Simulation summary

| formula | symmetry | theory | reflectance at a wavelength of 450 nm [%] | reflectance at a wavelength of 550 nm [%] | reflectance at a wavelength of 633 nm [%] | reflectance at a wavelength of 650 nm [%] |
|---|---|---|---|---|---|---|
| tetragonal ordered Hf$_{0.5}$Ti$_{0.5}$CuSi$_2$ | P4mm | r²SCAN | 52 | 52 | 56 | 57 |
| tetragonal Sr$_2$LaIn | P4mm | r²SCAN | 50 | 55 | 61 | 62 |
| tetragonal Sr$_2$MgPt$_4$Al$_3$ | P-4m2 | r²SCAN | 56 | 66 | 66 | 66 |
| tetragonal Y$_2$PdPt$_9$ | P4/mmm | r²SCAN | 57 | 57 | 54 | 54 |
| tetragonal La$_5$Cu$_4$Ag | P4/mmm | r²SCAN | 50 | 49 | 52 | 53 |
| monoclinic Y$_4$Ni$_2$Ge$_4$Bi | C2/m | r²SCAN | 45 | 49 | 51 | 51 |
| LiMgPd4Sn2 | R-3m | r²SCAN | 22 | 51 | 76 | 80 |
| monoclinic Sc$_6$Ge$_2$AsS$_3$ | C2/m | r²SCAN | 36 | 41 | 42 | 42 |